Q: What does r²SCAN+rVV10//rev-vdW-DF2 give for CH2CHCH adsorbed on Mo(110) precovered with 9.1 O per nm² (1.75 nm² cell) (remark: the same calculation in rev-vdW-DF2 missed its lab check on clean surfaces)?
A: The formation energy with CH$_{4}$(g) and H$_{2}$(g) as reference states is 2.73 eV.

Q: What does RPBE//rev-vdW-DF2 give for the elementary step CH$_{3}$CHC* + * → CH$_{2}$CHC* + H* on Ir(111)?
A: The barrier height from the adsorbed reactant to the transition state is 0.97 eV.

Task: estimate the optB88-vdW//rev-vdW-DF2 result for H loss from cyclic CH$_{2}$CH$_{2}$CH$_{2}$CHCH* to cyclic CH$_{2}$CH$_{2}$CHCHCH* and adsorbed H on Si-terminated NbSi$_{2}$(10$\bar{1}$2) (remark: the same calculation in rev-vdW-DF2 missed its lab check; the barrier may be too low, as DFT didn't follow the whole path).
Answer: barrier height from the adsorbed reactant to the transition state 0.84 eV and TS energy vs. gas-phase reactant -0.24 eV

Q: What does transition-state theory on optB88-vdW//r²SCAN+rVV10 give for MoO2Cl2 adsorbed on a full inhibitor layer of (diethylamino)trimethylsilane (bound by SiMe3(NEt2) + H* → SiC3H9* + C4H11N; 2.7 per nm²), less one molecule per cell, on amorphous Al2O3 with 7.2 OH per nm² (1.11 nm² cell) (remark: not checked against measurements; one patch of a glass that a learned potential made; the slab has a lower form; with estimated vibrations)?
A: The Arrhenius E$_{a}$ for molecular desorption at 400 °C is 1.19 eV, the log10 of the rate constant for non-dissociative desorption in s⁻¹ at 250 °C is 6.3, the log10 of the rate constant for non-dissociative desorption in s⁻¹ at 400 °C is 8.9 and the log10 of the rate constant for non-dissociative desorption in s⁻¹ at 550 °C is 10.5.

Task: estimate the ωB97M-V/C-PCM//B3LYP-D4 result for Si–N bond cleavage by F⁻ in the silicon nitride cluster model Si(NH$_{2}$)$_{2}$F-NHSiH$_{3}$ in aqueous solution (3 further explicit waters, etchant at 1 mol/L, associative path) (remark: this method missed its lab check; ωB97M-V's Si-N barriers are far below those from measured etch rates).
Answer: Gibbs free energy barrier at 25 °C (largest rise from the reactants or any preceding minimum) 71.0 kJ mol⁻¹ and log₁₀(k$_{TST}$/s⁻¹) per bond (25 °C, [etchant] = 1 M) 0.3

Q: What does rev-vdW-DF2//r²SCAN+rVV10 give for (cyclopentadienyl)tris(dimethylamido)hafnium adsorbed on a full inhibitor layer of HCOOH (bound by HCOOH + OH* → CHO2* + H2O; 4.1 per nm²) on amorphous SiO$_{2}$ surface bearing 4.1 OH groups per nm² (1.45 nm² cell) (remark: not checked against measurements; one patch of a glass that a learned potential made; the slab has a lower form)?
A: The adsorption energy for molecular (undissociated) adsorption, negative if favorable is -0.58 eV.

Q: What does HSE06 on r²SCAN+rVV10 geometries give for P42/nmc-phase HfO$_{2}$ with 75% Zr on the cation sublattice, dopants filling neighbouring cation planes one by one, the planes normal to the b axis of the polar phase (stress-free, Zr24Hf8O64 cell) (remark: the same calculation in r2SCAN+rVV10 missed its lab check)?
A: The energy relative to the polar orthorhombic Pca2_1 phase is 43.0 meV per formula unit.

Task: estimate the RPBE//rev-vdW-DF2 result for the reaction Rh(acac)(cod)(g) + 11/4 chd(g) → Rh(s) + 55/12 C6H6(g) + 2 CO(g) + 27/4 H2(g) (acac: acetylacetonate, chd: 1,3-cyclohexadiene, cod: 1,5-cyclooctadiene) (remark: this method missed its lab check, putting depositions too far uphill).
Answer: electronic energy of reaction 1.88 eV, free energy change of the reaction at 200 °C, 1 bar of each gas -5.75 eV, free energy change of the reaction at 300 °C, 1 bar of each gas -7.02 eV and free energy change of the reaction at 400 °C, 1 bar of each gas -8.29 eV